First-principles data

* CdSb2Br2 (P-3m1): r2SCAN+D4 (remark: or more) largest principal effective mass of holes 50 m_e
* Na2Pb2O3 (R3c): r2SCAN largest principal effective mass of holes 5.91 m_e, splitting between the top two valence bands at the VBM 0.02 eV, closest approach in energy of the next band to the lowest conduction band in the vicinity of the CBM 0.37 eV, minimum splitting between the top two valence bands near the VBM 0.00 eV, mean effective mass m* of the heavier charge carrier 1.40 m_e